Relaxed structures from a DFT study of the gas-phase ligand exchange SiH(CH2CH3)2(CH3) + Zn(C2H5)2 → SiH(CH2CH3)3 + Zn(C2H5)(CH3)

They can include metastable forms and fragments. Learned potentials proposed many of the starting structures.

A free molecule (5 C, 14 H and 1 Si atoms, singlet), relaxed in ωB97X-D3(BJ):
20
pbc="F F F"
C 1.686 -1.208 -0.58
H 2.558 -1.859 -0.403
H 1.868 -0.667 -1.523
H 0.816 -1.865 -0.747
C 1.441 -0.242 0.585
H 2.339 0.376 0.765
H 1.274 -0.805 1.519
Si -0.019 0.907 0.306
H -0.231 1.712 1.548
C 0.323 2.067 -1.126
H 0.478 1.505 -2.061
H -0.521 2.757 -1.286
H 1.225 2.673 -0.941
C -1.574 -0.09 -0.03
H -1.466 -0.591 -1.008
H -2.417 0.614 -0.147
C -1.887 -1.118 1.063
H -1.987 -0.635 2.049
H -2.824 -1.663 0.866
H -1.083 -1.868 1.15
